Simulation summary

Compound  Case  Theory  Remark  Result
hydroxyl-covered monoclinic HfO2(-111) with OH densities of 2.3 nm⁻² (terminal) and 2.3 nm⁻² (bridging)  surface O atom (bonded to 2 H and Hf; donating an H bond to O; level with the adsorbate-free surface's top heavy atom) beside reacted HfCl4 (split into Cl3Hf (on Hf and O) and Cl (on Hf)), adsorption density 0.76 nm⁻²  r²SCAN+rVV10  other products may be lower  min. O-H bond distance 0.96 angstrom; O-H bond length (max) 1.00 angstrom; interatomic distance between bonded O and Hf atoms 2.25 angstrom; H···O distance of the donated hydrogen bond 1.66 angstrom
β-Si3N4(0001) with 6.0 NH2 and 6.0 NH per nm²  loss peak (mostly the bend of NH bonded to two Si) in the infrared difference spectrum (after less before, reacting groups only, field normal to the surface, 20 cm-1 line width) of the step N-H* + Hf(NMe2)4 → N-Hf(NMe2)3* + HNMe2, 1.5 nm² cell  r²SCAN+rVV10  such values missed their lab check in r2SCAN+rVV10; the product may have lower forms  band position (harmonic approximation) 1224 cm-1
Zr-substituted wurtzite Al0.75Sc0.25N (cation-site fraction 6.25%) with compensating cation vacancies (cation-site fraction 2.08%)  (0001) layer biaxially strained by -2%, one Al32Sc12Zr3N48 quasirandom cell, no configurational averaging  LDA  the same calculation in r2SCAN+rVV10 missed its lab check  thickness-extensional coupling factor squared, k_t² 18.0 %
the gas-phase dissociative electron attachment e⁻ + GaHI2 → GaHI⁻ + I  -  PBE0-D3(BJ)//ωB97X-D3(BJ)  not checked against measurements  thermodynamic threshold (T = 0 K) 0.93 eV